formula & system & method & remark & shift of the vacuum level from the unmodified surface (against the potential deep in the slab) [eV] \\
\hline
a rearranged form of amorphous InGaZnO4 with OH, after replacing 1.7 OH per nm² by Cl & 1.16 nm² cell & r2SCAN+rVV10 & one patch of a glass that a learned potential made & 0.64 \\